First-principles data

When the ($\mathrm{C_{O}}$–$\mathrm{Ti_{Hf}}$) defect complex in hafnium oxide in Pca2$_1$ (defect charge +2, O site with CN = 3, C1 point symmetry) is calculated with DFT-r2SCAN, the ⟨d(C–O)⟩ over 2 O neighbors of the defect C is 1.471 angstrom and the total spin magnetic moment is 0 Bohr magnetons.